Ta₂Mn₃Si (No. 194), (101̄0) slab, film 4.2 angstroms in thickness | HISS | calculated energy gap: 0.0 eV
MgIrRhAl (No. 216), (110) slab, film 6.4 angstroms in thickness | vdW-DF2 | calculated energy gap: 0.0 eV
NaLiZnSe₂ (No. 12) | r²SCAN+rVV10+SOC | calculated energy gap: 2.2 eV
AgCoF₄ (No. 65), (010) slab, film 10.9 angstroms in thickness | r²SCAN+rVV10 (remark: not the ground state) | calculated energy gap: 0.6 eV
NbV₅Ni₂ (No. 115) | SOGGA | calculated energy gap: 0.0 eV
AsSe₂ (No. 12), free-standing 2D crystal, 3-layer | r²SCAN+D3(BJ) | calculated energy gap: 0.9 eV
NiAu₂, (001) slab, ~13 Å thick, outermost Au replaced by Ag | HSE06 | calculated energy gap: 0.0 eV
K₄AgAuBr₁₀ (No. 99) | PBEsol+D3(BJ) | calculated energy gap: 0.4 eV
In₂GaP₂As (No. 8), (010) slab, film 4.1 angstroms in thickness | r2SCAN | calculated energy gap: 2.0 eV
LaBiO2Se (P21/m) | Hartree-Fock | calculated energy gap: 8.9 eV
KIrS₂ (No. 160), (112̄0) slab, film 12.9 angstroms in thickness | HISS+SOC | calculated energy gap: 1.7 eV
Sn₃S₅Se (No. 8) | r²SCAN+rVV10 | calculated energy gap: 1.5 eV
LuAlO₃ (No. 221) | HISS | calculated energy gap: 5.5 eV
SnGe₂Se₂Te (No. 36) | vdW-DF2 | calculated energy gap: 0.8 eV
NbW₃ (No. 225) | r²SCAN+SOC | calculated energy gap: 0.0 eV
CdSe (No. 59), (100) slab, film 4.3 angstroms in thickness | LDA | calculated energy gap: 1.9 eV; vs experiment: bulk CdSe (phase not stated): band gap = 1.7 eV (bulk macrocrystals)